Calculated properties

| Formula | Case | Theory | Remark | Common logarithm of the fraction of sites occupied by the intact molecule at equilibrium at 250 °C, disregarding reactions |
|---|---|---|---|---|
| OH-terminated amorphous HfO2 (6.7 OH nm⁻²) | trimethylindium adsorbed on a full inhibitor layer of aniline (bound by aniline + OH* → C6H6N* + H2O; 4.2 per nm²), less one molecule per cell,, in-plane cell area 1.19 nm², pressure of the gas 10 Pa | transition-state theory on r2SCAN+rVV10 | not checked against measurements; one patch of a glass that a learned potential made; with estimated vibrations | -5.3 |